The 197Au Mössbauer effect in Fr₂AuSbCl₆ [Fm3̄m] was studied in r2SCAN+rVV10, where its quadrupolar splitting for Au equals 0.00 mm/s.